Computed values

When the reaction cyclo[C(CHCH2)CHCHCHCH]* + O* → cyclo[C(CHCH)CHCHCHCH]* + OH* on Rh(100) is calculated with harmonic transition-state theory on rev-vdW-DF2 (remark: this method missed its lab check on barriers), the log₁₀(k$_{1}$/s⁻¹), forward step, per site with θ = 1 for each adsorbed reactant, T = 200 °C is 1.5, the log₁₀(k$_{1}$/s⁻¹), forward step, per site with θ = 1 for each adsorbed reactant, T = 300 °C is 3.4, the log₁₀(k$_{1}$/s⁻¹), forward step, per site with θ = 1 for each adsorbed reactant, T = 400 °C is 4.8 and the 300 °C reverse rate constant per site at unit coverages, log10(k/s⁻¹) is 3.6.

When the reaction Ir(EtCp)(chd)* → Ir(EtCp)* + chd* on Ir(111) precovered with 3.7 NH per nm² (1.61 nm² cell, chd: 1,3-cyclohexadiene) is calculated with harmonic transition-state theory on RPBE//rev-vdW-DF2 (remark: the layer has a lower arrangement that the search missed; the search may have missed a lower arrangement of the layer; DFT didn't follow the whole path; may be too fast, as any rise to the separated fragments isn't counted; the reactant is unbound in this method, so this means little), the lg(k$_{fwd}$/s⁻¹) at 200 °C is -4.3, the lg(k$_{fwd}$/s⁻¹) at 300 °C is -1.2 and the lg(k$_{fwd}$/s⁻¹) at 400 °C is 1.1.

We ran harmonic transition-state theory on RPBE//rev-vdW-DF2 on the reaction CH3CH2I* → C2H5* + I* on Mo(110) precovered with 1.7 C6H6 per nm² (1.75 nm² cell) (remark: further bonds break past the saddle) and found that its lg(k$_{fwd}$/s⁻¹) at 200 °C is 11.5, its lg(k$_{fwd}$/s⁻¹) at 300 °C is 11.7, its lg(k$_{fwd}$/s⁻¹) at 400 °C is 11.8 and its 300 °C reverse rate constant per site at unit coverages, log10(k/s⁻¹) is -1.8.

When the reaction chd* → cyclo[CH2CHCHCHCHCH]* + H* on Ru(0001) precovered with 1.3 cod per nm² (1.59 nm² cell, chd: 1,3-cyclohexadiene, cod: 1,5-cyclooctadiene) is calculated with harmonic transition-state theory on rev-vdW-DF2 (remark: this method missed its lab check on clean surfaces' barriers; an adsorbed state may be short-lived; may be too fast, as any rise to the separated fragments isn't counted), the lg(k$_{fwd}$/s⁻¹) at 200 °C is 13.0, the lg(k$_{fwd}$/s⁻¹) at 300 °C is 13.1 and the lg(k$_{fwd}$/s⁻¹) at 400 °C is 13.1.